DFT results

crystal & space group & case & functional & result \\
\hline
monoclinic Sr$_2$BiSbO$_4$BrCl & #6 & - & DFT-HSE06 & min. Cl–1NN distance 3.015 angstrom; distance from chlorine to the furthest atom in its first coordination sphere 3.091 angstrom \\
rhombohedral yttrium gallium chloride (YGaCl$_6$) & #148 & in the unit cell of BiGaCl$_6$ & DFT-HSE06 & theoretical VBM–CBM gap 4.31 eV \\